Simulation summary

* monoclinic Cs2BeO2 [C2/m]: HSE06 hybrid DFT computed band gap 3.83 eV
* Ca4SbI5 [C2/m]: r2SCAN+rVV10 computed band gap 1.76 eV
* C34H28N4 [C2/m]: r2SCAN+rVV10 computed band gap 1.03 eV
* triclinic RbGaAs2O7 [P-1]: HSE06 hybrid DFT computed band gap 5.00 eV
* thortveitite-type dicalcium diarsenate: HSE06 hybrid DFT computed band gap 5.71 eV
* monoclinic VPoS2 [C2/m]: HSE06 hybrid DFT computed band gap 0.00 eV
* Tl3Cu3Ta2S8 [C2]: HSE06 hybrid DFT computed band gap 2.62 eV
* orthorhombic CuAu5Zn6 [Immm]: r2SCAN meta-GGA computed band gap 0.00 eV
* RhPTe [P21/c]: HSE06 hybrid DFT computed band gap 0.52 eV
* monoclinic CuV2(PO4)3 [C2]: HSE06 hybrid DFT computed band gap 0.46 eV
* monoclinic Ba3CoO4 [C2/c]: HSE06 hybrid DFT computed band gap 3.40 eV
* monoclinic CsCdVBr6 [C2]: HSE06 hybrid DFT computed band gap 2.75 eV
* rhombohedral Cs4SrMg3F12 [R-3m]: HSE06 hybrid DFT computed band gap 8.96 eV
* monoclinic RbCr5Te8 [C2/m]: r2SCAN+rVV10 computed band gap 0.00 eV
* cubic Rb2PbNpO6 [Fm-3m]: r2SCAN meta-GGA computed band gap 1.25 eV
* trigonal ZnIn2Se4 (zinc indium selenide) [P3m1]: HSE06 hybrid DFT computed band gap 0.70 eV [experiment: ZnIn2Se4 (defect chalcopyrite, I-4): band gap = 1.82 eV (298 K)]